gas-phase dissociation BMe(NMe3) → BMe + NMe3 by CCSD(T)//ωB97X-D3(BJ) (remark: not checked against measurements) => energy required to break the bond at T = 0 K 0.56 eV
the gas-phase dissociation AlCpCl2 → AlCpCl + Cl by PBE0-D3(BJ)//ωB97X-D3(BJ) (remark: not checked against measurements) => energy required to break the bond at T = 0 K 4.72 eV